compound & case & functional & remark & result \\
\hline
cleavage of the Si–Si bond in the Si cluster model Si(OH)$_{3}$-SiH$_{3}$ by aqueous OH⁻ & no further explicit waters, etchant at 1 mol/L, associative path & PBE0-D3(BJ)/SMD//B3LYP-D4 & this method missed its lab check; with so few waters the separated reactants lie too high, so the etchant seems too reactive & ΔG of the reactant complex vs. separated reactants (25 °C) -60.1 kJ/mol; first transition-state free energy referenced to the reactants at infinite separation (silicon–oxygen bond formation, 25 °C) -1.0 kJ/mol; ΔG of the first intermediate (adduct) vs. separated reactants at 25 °C -35.9 kJ/mol; second-intermediate free energy referenced to the free reactants (bond broken, entering group bonded to the centre, 25 °C) -78.1 kJ/mol; free energy of the H-transfer transition state TS3 relative to the isolated reactants at 25 °C -69.9 kJ/mol; product-complex free energy at 25 °C, referenced to the free reactants -130.9 kJ/mol \\
Si–Si bond breaking by F⁻ attack on Si(SiH$_{3}$)$_{3}$-SiH$_{3}$ in water (cluster model for Si) & direct reaction in 1 M etchant without forming an adduct, 3 extra explicit solvent waters & ωB97M-V/SMD//B3LYP-D4 & this method missed its lab check & ΔG of the reactant complex vs. separated reactants (25 °C) 33.8 kJ/mol; ΔG(TS1) vs. separated reactants (Si-F forms, Si-Si breaks, 25 °C) 128.7 kJ/mol; intermediate free energy referenced to the free reactants (bond broken, entering group bonded to the centre, 25 °C) 115.6 kJ/mol; Gibbs energy change from the separated reactants to transition state 2 (formation of the Si–O bond accompanied by hydrogen transfer) at 25 °C 124.1 kJ/mol; product-complex free energy at 25 °C, referenced to the free reactants 1.8 kJ/mol \\
the aqueous cleavage of the Ge-O bond of GeH(GeH3)2-OH (a cluster model of germanium) by HF with H3O⁺ & 3 further explicit waters, etchant at 1 mol/L, its parts already together, associative path & ωB97M-V/SMD//B3LYP-D4 & this method missed its lab check & ΔG of the reactant complex vs. separated reactants (25 °C) 6.3 kJ/mol; Gibbs free energy change for forming the intermediate adduct from the separated reactants at 25 °C 4.4 kJ/mol; product-complex free energy at 25 °C, referenced to the free reactants -6.4 kJ/mol \\
the aqueous cleavage of the Si-N bond of Si(NHSiH3)2(NH2)-NHSiH3 (a cluster model of silicon nitride) by HF & 3 further explicit waters, etchant at 1 mol/L, associative path & LC-ωPBE-D3(BJ)/SMD//B3LYP-D4 & this method missed its lab check & ΔG of the reactant complex vs. separated reactants (25 °C) -4.6 kJ/mol; first transition-state free energy referenced to the reactants at infinite separation (silicon–fluorine bond formation, 25 °C) 21.0 kJ/mol; ΔG of the first intermediate (adduct) vs. separated reactants at 25 °C -39.4 kJ/mol; relative Gibbs energy of TS2 (2 H transfers, 25 °C, separated reactants = 0) 25.3 kJ/mol; G(INT2, adduct) − G(separated reactants) at 25 °C -7.7 kJ/mol; G$_{rel}$ of the 3rd TS (Si-N bond-breaking step, T = 25 °C, zero at isolated reactants) 3.1 kJ/mol \\
the aqueous oxidation of the Si-H bond of Si(GeH3)2F-H (a cluster model of SiGe) by peracetic acid & 3 further explicit waters, etchant at 1 mol/L, multistep oxidation & r2SCAN-D4/SMD//B3LYP-D4 & this method missed its lab check & ΔG of the reactant complex vs. separated reactants (25 °C) 23.8 kJ/mol; G$_{rel}$ of the 1st TS (Si–O formation with 2-fold H transfer, 25 °C, separated reactants as reference) 34.4 kJ/mol; Gibbs free energy change for forming the intermediate adduct from the separated reactants at 25 °C 30.5 kJ/mol; free energy of the second transition state (H–O bond forming, Si–H and O–O bonds breaking, hydrogen transfer) with respect to the isolated reactants at 25 °C 45.3 kJ/mol; product-complex free energy at 25 °C, referenced to the free reactants -416.4 kJ/mol \\
hydrolytic cleavage of the gallium–oxygen bond of the Ga$_{2}$O$_{3}$ model compound Ga(OH)F(H$_{2}$O)-OGa(OH)$_{2}$(H$_{2}$O) by H$_{3}$O⁺ in aqueous acid & hydrolysis in 1 M etchant with 3 extra explicit solvent waters & LC-ωPBE-D3(BJ)/SMD//B3LYP-D4 & this method missed its lab check; includes the metal's uptake of water; the metal may hold too few waters; forms with a further bridge, which can be much lower, were left out & ΔG of the reactant complex vs. separated reactants (25 °C) -3.9 kJ/mol; activation free energy ΔG‡ for breaking the Ga-O bond at 25 °C (referenced to infinitely separated reactants) 32.0 kJ/mol; product-complex free energy at 25 °C, referenced to the free reactants -0.9 kJ/mol \\
Si–O hydrolysis assisted by H$_{3}$PO$_{4}$(aq) in borosilicate glass modeled as the SiF$_{3}$–OB(OH)$_{2}$ cluster & 3 added explicit waters, c(etchant) = 1 mol/L, along the associative path & LC-ωPBE-D3(BJ)/SMD//B3LYP-D4 & this method missed its lab check & ΔG of the reactant complex vs. separated reactants (25 °C) 24.1 kJ/mol; first transition-state free energy referenced to the reactants at infinite separation (silicon–oxygen bond formation, 25 °C) 33.0 kJ/mol; ΔG of the first intermediate (adduct) vs. separated reactants at 25 °C 16.1 kJ/mol; G(INT2, adduct) − G(separated reactants) at 25 °C 6.5 kJ/mol; relative free energy ΔG of the adduct INT3 at 25 °C with the separated reactants as reference 39.3 kJ/mol; Gibbs free energy of the fourth transition state (Si-O bond cleavage) relative to the separated reactants at 25 °C 43.6 kJ/mol \\
the aqueous cleavage of the Si-N bond of Si(NH2)2-NH in the ring Si(NH2)2NH(SiH2NH)2 (a cluster model of silicon nitride) by acid hydrolysis with H3O⁺ & 3 further explicit waters, etchant at 1 mol/L, associative path & ωB97M-V/C-PCM//B3LYP-D4 & this method missed its lab check & ΔG of the reactant complex vs. separated reactants (25 °C) -21.4 kJ/mol; first transition-state free energy referenced to the reactants at infinite separation (silicon–oxygen bond formation, 25 °C) 1.6 kJ/mol; ΔG of the first intermediate (adduct) vs. separated reactants at 25 °C -9.5 kJ/mol; relative Gibbs energy of TS2 (2 H transfers, 25 °C, separated reactants = 0) 17.9 kJ/mol; G(INT2, adduct) − G(separated reactants) at 25 °C -17.2 kJ/mol; Gibbs free energy of TS3 (2 H transfers) relative to the separated reactants at 25 °C 11.3 kJ/mol \\